Calculated properties

1. Tl2USnSe4 in P2/m: r²SCAN+rVV10 electron effective mass 1.80 electron masses
2. BaCeAgTe2Se in Cmcm: r²SCAN+rVV10 electron effective mass 0.81 electron masses
3. PbZrO3 in Pba2: r2SCAN electron effective mass 0.38 electron masses
4. NaInSnSe4 in I-4: r²SCAN+rVV10 electron effective mass 0.31 electron masses
5. BaCuAmO2(BO3) in P4bm: r2SCAN electron effective mass 1.60 electron masses
6. KSbP2S6 in P21: r2SCAN electron effective mass 3.50 electron masses
7. Ce4ThN5H4 in I-4: r2SCAN electron effective mass 22.00 electron masses
8. Li4Tb3BiS8 in R-3m: r2SCAN electron effective mass 0.59 electron masses
9. TlIBr2 in R-3m: r²SCAN+rVV10 electron effective mass 0.58 electron masses
10. C14H10FNO2 in P21: r²SCAN+rVV10 electron effective mass 5.10 electron masses
11. kappa-Na2Si2O5: r2SCAN electron effective mass 0.50 electron masses
12. TbPaSe4 in C2/m: r²SCAN+rVV10 electron effective mass 5.90 electron masses
13. Rb4P2Se9 in C2/c: r²SCAN+rVV10 electron effective mass 1.80 electron masses
14. C6H10N8O8Zn3 in P21/c: r²SCAN+rVV10 electron effective mass 8.40 electron masses
15. LuMoO4Cl in P-1: r2SCAN electron effective mass 2.00 electron masses
16. LiBiZnF6 in P-31c: r2SCAN electron effective mass 0.76 electron masses